First-principles data

HSE06+D3 gives a neutral S monovacancy in orthorhombic SnPbS2 in Pmc21, No. 26 (S-rich conditions) a defect formation energy of 2.5 eV.
DFT (r2SCAN) predicts that the (001) facet of tetragonal Pd5ScSb in P4/mmm, No. 123 has an electron work function of 4.9 eV.